Calculated properties

[HSE06+D3(BJ)] SbP4TaO10 (Pc): computed smallest direct gap = 2.704 eV
[GFN1-xTB (tight binding)] cubic Ti4CN3 (#221), pressurized to 10 GPa: volume = 9.0 Å³ per atom
[r2SCAN+D3(BJ)] BaSrTi2O6 (P4mm), +2.4% uniaxial strain along [100], other dimensions held (remark: without LO-TO splitting): highest zone-center phonon frequency = 776 cm⁻¹
[PET-OMAD-S (machine-learned potential)] rhombohedral GeSiCSn (#160), sheared by +3% between the [1-100] and [11-20] axes: energy relative to the unstrained cell = 3.151 meV/atom, shear stress = 1.853 GPa
[DFT (LDA)] tetragonal Ag3CuNi2Sn2 (#115), +1.6% [100] uniaxial strain: computed band gap = 0.00 eV
[hybrid DFT (HSE06)] monoclinic RbAlPBr (#9), +1.5% biaxial strain parallel to (100): computed smallest direct gap = 2.850 eV
[DFT (PBE)] WReS4, 2D slab: work function = 4.34 eV
[EAM (force field)] Co2NiCu (Pmm2), -3.6% biaxial strain in the (001) plane: energy relative to the unstrained cell = 26.74 meV/atom, mean in-plane stress, positive in tension = -10.86 GPa